Simulation summary

regular O atom near the interface of SiO2 on 4H-SiC(1-100), 1.3 Å into the amorphous SiO2 from interface 2, total charge +1, reaction: H in a bond of the channel → H on the interface's O | r²SCAN (remark: one path at one site in one model; the bonds that change differ from those named; only H's modes are counted; not checked against measurements) | ΔZPE of the forward barrier for H: -0.115 eV | ΔZPE of the forward barrier for D: -0.081 eV | ZPE correction to the reverse activation energy (H): -0.146 eV | zero-point shift of the backward barrier, ²H: -0.103 eV | ΔE_ZPE (reaction, H): 0.030 eV | ZPE correction to the reaction energy (D): 0.022 eV
oxygen vacancy near the Si₄O₅N₂/Si(001) interface, 1.9 Å into the amorphous Si4O5N2 from interface 1, total charge 0, reaction: Si-Si + HF → Si-F + H-Si | r²SCAN (remark: one path at one site in one model; only H's modes are counted; not checked against measurements) | ΔZPE of the forward barrier for H: -0.103 eV | ΔZPE of the forward barrier for D: -0.073 eV | ZPE correction to the reverse activation energy (H): -0.113 eV | zero-point shift of the backward barrier, ²H: -0.080 eV | ΔE_ZPE (reaction, H): 0.010 eV | ZPE correction to the reaction energy (D): 0.007 eV
Ge dangling bond with three Ge back-bonds in the near-interface region of Ge(001) covered by GeO₂, 1.5 Å into the Ge from interface 2, total charge 0, reaction: Ge• + HF → Ge-F + H | r²SCAN (remark: one path at one site in one model; the released atom ends up bonded, not free; only H's modes are counted; not checked against measurements) | ΔZPE of the forward barrier for H: -0.200 eV | ΔZPE of the forward barrier for D: -0.141 eV | ZPE correction to the reverse activation energy (H): -0.116 eV | zero-point shift of the backward barrier, ²H: -0.082 eV | ΔE_ZPE (reaction, H): -0.083 eV | ZPE correction to the reaction energy (D): -0.059 eV
interfacial As dangling bond (two Ga and one As back-bond) in Al₂O₃ on As-terminated GaAs(001), 1.2 Å into the GaAs from interface 1, the upper As-terminated (001) face of GaAs against Al2O3, total charge 0, reaction: As-H → bare As + H in a nearby bond | r²SCAN (remark: one path at one site in one model; the products have a lower arrangement; only H's modes are counted; not checked against measurements) | ΔZPE of the forward barrier for H: -0.061 eV | ΔZPE of the forward barrier for D: -0.043 eV | ZPE correction to the reverse activation energy (H): -0.046 eV | zero-point shift of the backward barrier, ²H: -0.033 eV | ΔE_ZPE (reaction, H): -0.015 eV | ZPE correction to the reaction energy (D): -0.011 eV
near-interface N-Si2 dangling bond in the Si₂N₂O/Si(001) system, 0.9 Å into the amorphous Si2N2O from interface 1, total charge +1, reaction: N-H → bare N + H in a nearby bond | r²SCAN (remark: one path at one site in one model; only H's modes are counted, with one too many at the saddle; not checked against measurements) | ΔZPE of the forward barrier for H: -0.155 eV | ΔZPE of the forward barrier for D: -0.109 eV | ZPE correction to the reverse activation energy (H): -0.055 eV | zero-point shift of the backward barrier, ²H: -0.039 eV | ΔE_ZPE (reaction, H): -0.099 eV | ZPE correction to the reaction energy (D): -0.070 eV
threefold-coordinated Ge with two Si and one Ge neighbours and an unpaired dangling bond, near SiO₂ on relaxed Si₀.₅Ge₀.₅(001), 0.5 Å into the Si0.5Ge0.5 from interface 2, total charge 0, reaction: Ge-H + H′2 → Ge-H′ + HH′ | r²SCAN (remark: one path at one site in one model; only H's modes are counted; the same calculation in HSE06 missed its lab check) | ΔZPE of the forward barrier for H: -0.022 eV | ΔZPE of the forward barrier for D: -0.016 eV | ZPE correction to the reverse activation energy (H): -0.021 eV | zero-point shift of the backward barrier, ²H: -0.015 eV | ΔE_ZPE (reaction, H): -0.002 eV | ZPE correction to the reaction energy (D): -0.001 eV
O vacancy close to the o-Hf₀.₅Zr₀.₅O₂(100)/a-SiO₂ heterointerface, 5.0 Å into the amorphous SiO2 from interface 1, total charge 0, reaction: Si-Si + HF → Si-F + H-Si | r²SCAN (remark: one path at one site in one model; may include a change elsewhere in the stack; only H's modes are counted; not checked against measurements) | ΔZPE of the forward barrier for H: -0.147 eV | ΔZPE of the forward barrier for D: -0.104 eV | ZPE correction to the reverse activation energy (H): -0.106 eV | zero-point shift of the backward barrier, ²H: -0.075 eV | ΔE_ZPE (reaction, H): -0.041 eV | ZPE correction to the reaction energy (D): -0.029 eV
a Ge dangling bond (backed by three Si) near the interface of SiO2 on relaxed Si0.75Ge0.25(001), 0.5 Å into the Si0.75Ge0.25 from interface 2, total charge 0, reaction: Ge-H → bare Ge + H in a nearby bond | r²SCAN (remark: one path at one site in one model; more than one step, with one saddle converged; the products have a lower arrangement; only H's modes are counted; the same calculation in HSE06 missed its lab check) | ΔZPE of the forward barrier for H: -0.063 eV | ΔZPE of the forward barrier for D: -0.045 eV | ZPE correction to the reverse activation energy (H): -0.040 eV | zero-point shift of the backward barrier, ²H: -0.029 eV | ΔE_ZPE (reaction, H): -0.023 eV | ZPE correction to the reaction energy (D): -0.016 eV
an O vacancy near the interface of HfO2 on Ga-terminated GaAs(001), 0.1 Å into the GaAs from interface 1, the upper cation-terminated (001) face of GaAs against HfO2, total charge +1, reaction: H in the O vacancy → the vacancy + H on a nearby anion | r²SCAN (remark: one path at one site in one model; only H's modes are counted; not checked against measurements) | ΔZPE of the forward barrier for H: -0.054 eV | ΔZPE of the forward barrier for D: -0.038 eV | ZPE correction to the reverse activation energy (H): -0.175 eV | zero-point shift of the backward barrier, ²H: -0.124 eV | ΔE_ZPE (reaction, H): 0.121 eV | ZPE correction to the reaction energy (D): 0.086 eV
reaction Ru(EtCp)2* → Ru(cyclo[C(CH2CH3)CCHCHCH])(EtCp)* + H* on Ru(10-15) precovered with 1.2 (EtCp) per nm², periodic surface cell of 1.69 square nanometres | rev-vdW-DF2 | zero-point energy contribution to the forward activation barrier: -0.20 eV
a Si dangling bond (backed by two Si and one O) near the interface of HfSiO4 on Si(001), 0.7 Å into the Si from interface 1, the upper (001) face of Si against HfSiO4, total charge 0, reaction: Si-H → H in one of that atom's back bonds | r²SCAN (remark: one path at one site in one model; the end is hardly a minimum; only H's modes are counted, with one too many at the saddle; the same calculation in HSE06 missed its lab check) | ΔZPE of the forward barrier for H: -0.030 eV | ΔZPE of the forward barrier for D: -0.021 eV | ZPE correction to the reverse activation energy (H): -0.008 eV | zero-point shift of the backward barrier, ²H: -0.005 eV | ΔE_ZPE (reaction, H): -0.023 eV | ZPE correction to the reaction energy (D): -0.016 eV
pristine Si–O bond near the a-HfO₂/a-SiO₂ interface (structural model 2), 0.7 Å into the amorphous SiO2 from interface 1, total charge 0, reaction: Si-O + H2 → Si-H + H-O | r²SCAN (remark: one path at one site in one model; an end point may not be fully relaxed; may include a change elsewhere in the stack; only H's modes are counted; not checked against measurements) | ΔZPE of the forward barrier for H: 0.123 eV | ΔZPE of the forward barrier for D: 0.087 eV | ZPE correction to the reverse activation energy (H): -0.110 eV | zero-point shift of the backward barrier, ²H: -0.078 eV | ΔE_ZPE (reaction, H): 0.233 eV | ZPE correction to the reaction energy (D): 0.165 eV
intact Al–O bond close to the Al₂O₃/Ge(001) interface, 0.9 Å into the amorphous Al2O3 from interface 1, the upper (001) face of Ge against Al2O3, total charge 0, reaction: Al-O + H2O → Al-OH + H-O | r²SCAN (remark: one path at one site in one model; an end point may not be fully relaxed; the end is hardly a minimum; more than one step, with one saddle converged; the path dips below its start; only H's modes are counted, with one too many at the saddle; not checked against measurements) | ΔZPE of the forward barrier for H: -0.028 eV | ΔZPE of the forward barrier for D: -0.020 eV | ZPE correction to the reverse activation energy (H): -0.008 eV | zero-point shift of the backward barrier, ²H: -0.006 eV | ΔE_ZPE (reaction, H): -0.020 eV | ZPE correction to the reaction energy (D): -0.014 eV
O vacancy near the interface of amorphous Al₂O₃ on one-layer MoS₂, 2.1 Å into the amorphous Al2O3 from interface 1, total charge 0, reaction: the O vacancy + H2 → 2 H on its cations | r2SCAN+rVV10 (remark: one path at one site in one model; may include a change elsewhere in the stack; only H's modes are counted; not checked against measurements) | ΔZPE of the forward barrier for H: -0.074 eV | ΔZPE of the forward barrier for D: -0.052 eV | ZPE correction to the reverse activation energy (H): -0.071 eV | zero-point shift of the backward barrier, ²H: -0.051 eV | ΔE_ZPE (reaction, H): -0.002 eV | ZPE correction to the reaction energy (D): -0.001 eV
an O vacancy near the interface of Al2O3 on In0.5Ga0.5As(110), 0.3 Å into the amorphous Al2O3 from interface 1, the upper (110) face of In0.5Ga0.5As against Al2O3, total charge +2, reaction: H in the O vacancy + H on a nearby anion → the vacancy + H2 | r²SCAN (remark: one path at one site in one model; an end point may not be fully relaxed; more than one step, with one saddle converged; the path dips below its start; only H's modes are counted, with one too many at the saddle; not checked against measurements) | ΔZPE of the forward barrier for H: -0.111 eV | ΔZPE of the forward barrier for D: -0.079 eV | ZPE correction to the reverse activation energy (H): -0.051 eV | zero-point shift of the backward barrier, ²H: -0.036 eV | ΔE_ZPE (reaction, H): -0.060 eV | ZPE correction to the reaction energy (D): -0.043 eV